Simulation summary

Zr3Si5C8 (space group P3m1) was studied in PBE, where its reciprocal of the direction-averaged inverse hole effective mass equals 0.370 m0.